Simulation summary

diamond cubic Si (Fd-3m), As on Si's site next to a vacancy of Si, charge 0, spin 1/2, about Cs symmetry, nucleus: Si with 4 Si at 2.35 to 2.36 Å, 3.83 Å from the atom with the most spin, mean of 2 alike
functional: DD-PBE0 on HSE06 geometries
remark: the isotropic part lacks core polarization
²⁹Si a_iso: -26.5 MHz
²⁹Si anisotropic hyperfine parameter b (with A∥ = a + 2b): -4.73 MHz

4H-CSi, F_i–N_C center, 4H polytype, charge +1, spin 1/2, on the quasi-cubic site of C, about Cs symmetry, nucleus: Si with 4 C at 1.87 to 1.91 Å, 2.44 Å from the atom with the most spin
functional: PBEsol on HSE06 geometries
remark: this charge is never the stable one; the isotropic part lacks core polarization
²⁹Si a_iso: -16.7 MHz
²⁹Si anisotropic hyperfine parameter b (with A∥ = a + 2b): 0.01 MHz

β-N4Si3 (P6_3/m, no. 176), point defect V_Si, charge -3, spin 1/2, about Cs symmetry, nucleus: Si with 4 N at 1.66 to 1.76 Å, 3.7 Å from the atom with the most spin, mean of 2 alike
functional: DFT-HSE06
remark: the isotropic part lacks core polarization
²⁹Si a_iso: 2.15 MHz
²⁹Si anisotropic hyperfine parameter b (with A∥ = a + 2b): -1.17 MHz

α-quartz O2Si (P3_221, no. 154), vanadium atom occupying a Si lattice site, charge 0, spin 1/2, about C2 symmetry, nucleus: Si with 4 O at 1.61 to 1.62 Å, 3.14 Å from the atom with the most spin, mean of 2 alike
functional: PBEsol on HSE06 geometries
remark: the isotropic part lacks core polarization
²⁹Si a_iso: -20.4 MHz
²⁹Si anisotropic hyperfine parameter b (with A∥ = a + 2b): -1.44 MHz

N2OSi2 (Cmc2_1, no. 36), V_N–O_N center, charge -1, spin 1/2, about C1 symmetry, nucleus: Si with 1 O at 1.63 Å and 3 N at 1.71 to 1.73 Å, 5.26 Å from the atom with the most spin
functional: PBEsol on HSE06 geometries
remark: the isotropic part lacks core polarization
²⁹Si a_iso: -33.0 MHz
²⁹Si anisotropic hyperfine parameter b (with A∥ = a + 2b): -2.12 MHz